Simulation summary

DFT (LDA) predicts that an Au_Pd center (site 1 of 4) in CoPdNi [P3m1] (Au doping level: 25%) has a D(E) averaged from about 0.4 eV below to about 0.4 eV above E_F of 1.303 states/eV per atom, a DOS spin polarization near E_F of -57.65 % and a largest local spin magnetic moment μ_spin of 1.742 μB.
DFT-r2SCAN predicts that Mn2Au9Ag [P4/mmm] (remark: not the ground state) has a D(E) averaged from about 0.4 eV below to about 0.4 eV above E_F of 0.343 states/eV per atom, a DOS spin polarization near E_F of -21.98 % and a largest local spin magnetic moment μ_spin of 4.494 μB.
WC gives LaPd2Al3 [P6/mmm] a D(E) averaged from about 0.4 eV below to about 0.4 eV above E_F of 0.493 states/eV per atom.
r²SCAN+rVV10 gives Ti2Ta2Ge3Si5 [C2] a D(E) averaged from about 0.4 eV below to about 0.4 eV above E_F of 0.296 states/eV per atom.
DFT (LDA) gives a neutral Ga-on-P antisite in Ca4GaP [P4/mmm] (24-atom cell) a D(E) averaged from about 0.4 eV below to about 0.4 eV above E_F of 0.585 states/eV per atom.
HISS predicts that a Pd_Pt center (4-fold site) in Ca2TiPt3Si4 [C222] (1-in-9 replacement) has a D(E) averaged from about 0.4 eV below to about 0.4 eV above E_F of 0.346 states/eV per atom.
DFT-r2SCAN predicts that Au substituting for Ag in AgCu2 [P-3m1] (1 in 9) has a D(E) averaged from about 0.4 eV below to about 0.4 eV above E_F of 0.284 states/eV per atom.
DFT-HSE06 predicts that Co substituting for Ti (11-fold site) in Ti [P6/mmm] (1 in 36) has a D(E) averaged from about 0.4 eV below to about 0.4 eV above E_F of 0.625 states/eV per atom.
DFT-r2SCAN gives a neutral V_Al center in HfMn4Al [F-43m] (24-atom host supercell) (remark: doubtful) a D(E) averaged from about 0.4 eV below to about 0.4 eV above E_F of 0.837 states/eV per atom, a DOS spin polarization near E_F of -11.42 %, a net magnetic moment of the simulation cell (spin only) of 16.99 μB and a largest local spin magnetic moment μ_spin of 2.254 μB.
AM05 gives a neutral V_As center in YNbAsO [P4/nmm] (32-atom host supercell) a D(E) averaged from about 0.4 eV below to about 0.4 eV above E_F of 0.382 states/eV per atom.
DFT-r2SCAN predicts that a neutral H_i center in LaCu5 [F-43m] (24-atom host supercell) has a D(E) averaged from about 0.4 eV below to about 0.4 eV above E_F of 0.413 states/eV per atom.
DFT-HSE06 predicts that a Sc_Ta center (site 2 of 2) in TaSi2C3 [Cm] (1-in-6 replacement) has a D(E) averaged from about 0.4 eV below to about 0.4 eV above E_F of 0.156 states/eV per atom.
HSE12 gives ordered Hf0.6Zr0.4N [Cm] a D(E) averaged from about 0.4 eV below to about 0.4 eV above E_F of 0.244 states/eV per atom.
DFT-HSE06 gives a neutral Zn_Rh center (4-fold site) in SrRh2Zn2 [I4/mmm] (30-atom host supercell) (remark: doubtful: the average over energy may be far from the value at the Fermi level itself, and can even change the other way) a D(E) averaged from about 0.4 eV below to about 0.4 eV above E_F of 0.330 states/eV per atom.
r²SCAN+rVV10 predicts that a Cr_Zr center in Zr2Si [I4/mcm] (Cr doping level: 6.25%) has a D(E) averaged from about 0.4 eV below to about 0.4 eV above E_F of 0.528 states/eV per atom, a DOS spin polarization near E_F of 8.69 %, a net magnetic moment of the simulation cell (spin only) of 1.228 μB and a largest local spin magnetic moment μ_spin of 3.176 μB.
DFT (LDA) gives D022 VAl3 a D(E) averaged from about 0.4 eV below to about 0.4 eV above E_F of 0.285 states/eV per atom.
DFT-PBEsol gives ZrGaAl2 [I4/mmm] a D(E) averaged from about 0.4 eV below to about 0.4 eV above E_F of 0.332 states/eV per atom.
DFT-HSE06 gives Cl substituting for P in SrScP [P4/nmm] (1 in 8) a D(E) averaged from about 0.4 eV below to about 0.4 eV above E_F of 0.547 states/eV per atom.
DFT-HSE06 predicts that Ru substituting for Ir in SrIr2Ge2 [I4/mmm] (1 in 10) has a D(E) averaged from about 0.4 eV below to about 0.4 eV above E_F of 0.219 states/eV per atom.
DFT-HSE06 gives ScRhPtSn [I-4m2] a D(E) averaged from about 0.4 eV below to about 0.4 eV above E_F of 0.237 states/eV per atom.
r²SCAN+D3(BJ)-ATM predicts that Au5Zn2 [C2/c] has a D(E) averaged from about 0.4 eV below to about 0.4 eV above E_F of 0.249 states/eV per atom.
HSEsol gives Fe substituting for Cu (site 1 of 5) in Co3Ni2Cu5 [P3m1] (20% Fe) a D(E) averaged from about 0.4 eV below to about 0.4 eV above E_F of 0.425 states/eV per atom, a DOS spin polarization near E_F of -47.37 %, a net magnetic moment of the simulation cell (spin only) of 10.14 μB and a largest local spin magnetic moment μ_spin of 3.149 μB.
N12 gives Ti2GaN MAX phase a D(E) averaged from about 0.4 eV below to about 0.4 eV above E_F of 0.450 states/eV per atom.
rMS-RPBEl predicts that TiRuSi [Pnma] (remark: doubtful: the average over energy may be far from the value at the Fermi level itself, and can even change the other way) has a D(E) averaged from about 0.4 eV below to about 0.4 eV above E_F of 0.463 states/eV per atom.
DFT-r2SCAN gives a neutral V_Ti center in TiMn4Sn [F-43m] (24-atom host supercell) (remark: doubtful) a D(E) averaged from about 0.4 eV below to about 0.4 eV above E_F of 1.108 states/eV per atom, a DOS spin polarization near E_F of 20.34 %, a net magnetic moment of the simulation cell (spin only) of 22.74 μB and a largest local spin magnetic moment μ_spin of 1.758 μB.
DFT-HSE06 predicts that Co substituting for Ta in TaMoN [P4/nmm] (1 in 8) has a D(E) averaged from about 0.4 eV below to about 0.4 eV above E_F of 0.244 states/eV per atom, a DOS spin polarization near E_F of -9.68 %, a net magnetic moment of the simulation cell (spin only) of 3.285 μB and a largest local spin magnetic moment μ_spin of 2.321 μB.
DFT-r2SCAN gives Sc2SbBi [Pbcm] a D(E) averaged from about 0.4 eV below to about 0.4 eV above E_F of 0.236 states/eV per atom.
DFT-r2SCAN predicts that TiPd3 [I4/mmm] has a D(E) averaged from about 0.4 eV below to about 0.4 eV above E_F of 0.571 states/eV per atom.
DFT-HSE06 gives Sn substituting for Sb in Pt4Pd3Sb [C2/m] (1 in 4) (remark: doubtful: the k-mesh, or the interpolation on it, may be too coarse) a D(E) averaged from about 0.4 eV below to about 0.4 eV above E_F of 0.682 states/eV per atom.
DFT-r2SCAN gives NbMo8 [I4/mmm] a D(E) averaged from about 0.4 eV below to about 0.4 eV above E_F of 0.539 states/eV per atom.
r²SCAN+rVV10 gives a Nb_Ti center in TiVFeCo [F-43m] (1-in-8 replacement) (remark: doubtful) a D(E) averaged from about 0.4 eV below to about 0.4 eV above E_F of 0.764 states/eV per atom, a DOS spin polarization near E_F of 57.90 %, a net magnetic moment of the simulation cell (spin only) of 15.51 μB and a largest local spin magnetic moment μ_spin of 1.641 μB.
r²SCAN+SOC gives Sr substituting for Ca in Ca2RhAl3 [R-3m] (1 in 8) a D(E) averaged from about 0.4 eV below to about 0.4 eV above E_F of 0.476 states/eV per atom.